First-principles data

Within GGA-PBEsol, BaSrRu2O6 (barium strontium ruthenium oxide) (space group Amm2) (uniaxial [100] strain of +3%) is found to have a magnetic moment of 0.00 μB per atom.

intermetallic Mn3Co3Ga2 (space group P-4m2) was studied in GGA-PBEsol, where its magnetic moment equals 1.38 μB per atom.

Ni2Zn3Si (nickel zinc silicide) (space group Fd-3m) was studied in GGA-PBE, where its magnetic moment equals 0.00 μB per atom.

VAlS3 (vanadium aluminum sulfide) (space group R32) was studied in PBEsol+U, where its magnetic moment equals 0.40 μB per atom.